Simulation summary

the reaction HCHO* → HCO* + H* on Rh(111) precovered with 11.9 F per nm² (1.01 nm² cell) was studied in rev-vdW-DF2 (remark: this method missed its lab check on clean surfaces' barriers; the barrier may be too high, as the path starts above the reactants' lowest state; any barrier to entering the layer is left out; only an estimate, as no saddle converged), where its transition-state energy referenced to the vapor-phase reactant equals 0.17 eV.
Within HSE06 on r2SCAN geometries (VASP), He_i at the I2 fault lying in the (0001) plane in cadmium selenide (CdSe) [No. 186] (0 charge state, referenced to its preferred site in the bulk) (remark: not checked against measurements) is found to have a relative defect energy ΔE at a site neighbouring 4 Cd, 1.3 Å from the fault mid-plane on the cation-face side of 0.120 eV.
Within HSE06 on r2SCAN geometries, an In atom (bonded to 5 O; 2.53 Å from the defect) at interstitial H (charge +1; as a hydroxyl; nearest metals Ga at 2.4 Å, In at 2.5 Å, In at 2.8 Å, In at 2.9 Å and In at 3.0 Å) in amorphous indium gallium zinc oxide with an atomic ratio of In:Ga:Zn = 3:2:1 (remark: such values missed their lab check, which had only other elements; a learned potential made the glass) is found to have a ¹¹⁵In NQCC (C_Q) of -174 MHz.
Within rev-vdW-DF2, the transition state for diffusion of H into the Si/Ti-terminated C54-TiSi2(131) surface (axes a < b < c, the most weakly bound atom of an adsorbed layer of 9.5 H atoms/nm² (7 per cell), with the others left on the surface, between its most stable site on the surface and that up to 2.15 Å deep) is found to have a perpendicular height of hydrogen measured from the outermost atoms of the clean surface of -0.51 Å, a distance from the hydrogen atom to its nearest silicon neighbor of 1.70 Å, a distance from the hydrogen atom to its nearest titanium neighbor of 1.85 Å, a nearest-neighbor H–H distance between this atom and the rest of the layer of 2.91 Å and a H Bader charge of -0.61 e.
a free-standing (001) slab of monoclinic (P21/c) HfO2 with 6 cation layers (2×1 surface cell, unpassivated surfaces, 2 Nd_Hf and 1 V_O per 53 Å² supercell, dopants in the central layers of the slab) was studied in PBEsol on r2SCAN+rVV10 geometries (remark: not checked against measurements; the doped film is only metastable), where its E_sol, Nd from hexagonal Nd2O3, monoclinic HfO2 given off equals 0.869 eV per Nd and its size of the change in the vacuum-level discontinuity caused by doping equals 0.53 eV.
An yttrium–aluminum defect pair (Y(Ge)–Al(Ge)) in α-quartz germanium dioxide [No. 152] (charge -1, spin 1/2, about C1 symmetry, nucleus: O with 1 Al at 1.81 Å and 1 Y at 2.22 Å, with the most spin) was studied in DD-PBE0 on HSE06 geometries, where its isotropic hyperfine interaction with the oxygen-17 nucleus equals -44.0 MHz, its A_dip(¹⁷O) (A∥ = A_iso + 2A_dip) equals -132 MHz, its C_Q(¹⁷O) equals -16.4 MHz and its net unpaired spin inside the atomic Voronoi polyhedron equals 0.924 electrons.
Within r2SCAN+rVV10, a 4-atom Zn cluster on Si(100)-(2×1), with one H on each dimer atom (lowest form found, unreacted with the surface) (remark: this method missed its lab check) is found to have an island binding energy per atom with respect to well-separated adatoms (> 0 if bound) of 0.20 eV, a dissociation energy for loss of one atom as an isolated adatom of 0.23 eV, a formation energy per atom relative to the bulk metal of 1.21 eV, a per-atom atomisation energy of the adsorbed cluster into gas-phase atoms, leaving the clean slab of 0.47 eV and a fragmentation energy into adsorbed clusters of 2 and 2 atoms of 0.35 eV.
Within PBEsol on HSE06 geometries, Mo on Si's site in 3C-SiC [F-43m] (3C polytype, charge 0, spin 1, about Td symmetry, nucleus: Si with 4 C at 1.88 to 1.89 Å, 5.34 Å from the atom with the most spin, mean of 12 alike) is found to have a net unpaired spin inside the atomic Voronoi polyhedron of 0.002 electrons.
the Si–O bond-breaking reaction of the SiO2 model cluster Si(OSiH3)3-OH with HO2⁻ (O–O bond retained) in water (microsolvated by 3 extra waters, 1 mol/L etchant, associative route) was studied in PBE0-D3(BJ)/SMD//B3LYP-D4 (remark: this method missed its lab check), where its relative Gibbs energy of the post-reaction complex (25 °C, separated reactants as zero) equals 18.0 kJ/mol.
Tungsten incorporated on the aluminum sublattice (W(Al)) in niobium trialuminide (NbAl3) [No. 139] (most favorable crystallographically distinct site) was studied in RPBE on r2SCAN geometries (remark: not checked against measurements), where its solution energy of W relative to bulk W and bulk Al equals 2.21 eV.
Within ωB97M-V/C-PCM//B3LYP-D4, the Si–N bond-breaking reaction between H2F3⁻ and a cluster mimicking silicon nitride (Si(NH2)2(OH)-NH2) under aqueous conditions (3 additional explicit water molecules, 1 M etchant, associative mechanism, second alternative to the lowest pathway found) (remark: this method missed its lab check; ωB97M-V's Si-N barriers are far below those from measured etch rates) is found to have an effective activation Gibbs energy at 25 °C (maximum rise above the lowest preceding minimum, reactants included) of 29.8 kJ/mol.
Within HSE06-D3(BJ) on r2SCAN+rVV10 geometries, a parallel bilayer of CdI2 in AbC CaB stacking (sites lettered from the bottom, anions in capitals) (remark: not checked against measurements; sensitive to the layer spacing, which this method didn't relax) is found to have a bilayer energy minus that of the AbC AbC stacking sequence of 109.58 meV per unit cell.
Within r2SCAN+rVV10, the band of the O-H stretch of hydrogen-bonded OH bonded to Hf and Si (one mode per cell) at the reacting site before the step O-HfI3* + NH3 → O-HfI2(NH2)* + HI (earlier: HfI4 binds at O-H and loses I as HI) on α-cristobalite SiO2(101) with a single-silanol density of 4.9 nm⁻² (cell area 1.6 nm²) is found to have an avg. bond length (stretching bonds) of 0.980 Å, a bond-projected interatomic force constant in Cartesian coordinates of 41.9 eV/Å² and a H-bond length d(H···O) of 2.10 Å.
Within RPBE//rev-vdW-DF2, the reaction Mo((CH3)3CN)2(N(CH3)2)2* → Mo((CH3)3CN)2(CH3NCH2)(N(CH3)2)* + H* on Si-terminated tetragonal MoSi2(112) precovered with 4.8 H per nm² (surface cell area 1.65 nm²) (remark: the barrier may be far too high, as the path may not begin at the reactant's lowest pose; the surface itself rearranges; the layer rearranges into a higher form than its reference, and a lower one may exist) is found to have a transition-state energy referenced to the vapor-phase reactant of 2.29 eV and a transition-state energy relative to that on the clean surface, both referenced to the gas phase of 0.24 eV.
Within rev-vdW-DF2//r2SCAN+rVV10, the ligand transfer O* + MoF6 → O-MoF5* + F*, which hands F to a top Al atom (originally bonded to 3 O) on bare amorphous Al2O3 (1.11 nm² cell) (remark: not checked against measurements; a higher saddle may lie on the way; one patch of a glass that a learned potential made) is found to have a transition-state energy relative to the separated reactants of -2.07 eV and a barrier height for the reverse reaction of 0.16 eV.
Within r2SCAN ΔSCF on r2SCAN+rVV10 geometries, a surface Hf atom (bonded to 5 O, and to 2 O of the adsorbate; 0.8 Å below the adsorbate-free surface's top heavy atom) beside reacted Si(OEt)4 (split into C6H15O3Si (on Hf and O) and C2H5O (on Hf)) on bare monoclinic HfO2(001) (coverage 0.95 per nm²) (remark: its lab check passed, but had no case like this; the surface is metastable, as it has a lower form; its calibration, in a metal, may not carry over; other products may be lower; less sure for a transition metal in a compound) is found to have a Hf 4f7/2 core-level binding energy (CLBE, from the surface's pre-adsorption vacuum level, aligned to one measured peak) of 22.31 eV.